Within LDA, Na2LiTlI4 [Cmmm, no. 65] is found to have a theoretical smallest direct gap of 3.031 eV. Ba2CdIn [Fm-3m] was studied in HSE, where its volume equals 38.9 Å³/atom.